Computed values

We ran r2SCAN on W on Sc's site in Al3Sc (space group Pm-3m) and found that its relaxation volume in a 216-site supercell is -11.3 Å^3, its nearest defect atom–Al distance is 2.84 Å and its Bader charge on the W point-defect atom is -2.51 e.